DFT results

1. Al$_{3}$In$_{2}$P$_{5}$ [I$\bar{4}$m2, #119]: r2SCAN meta-GGA harmonic mean of the directional hole effective masses 0.324 m₀